Simulation summary

Crystal & Symmetry & Functional & Remark & Energy of mixing from Ga2O3 and Al2O3 in the C2/m structure [meV/atom] \\
\hline
AlGa3O6 & Cm & LAK & doubtful: it includes the strain energy of another functional's geometry & 6.514 \\
ordered Al$_{1.5}$Ga$_{0.5}$O$_{3}$ & Cm & DFT-LDA & - & 5.537 \\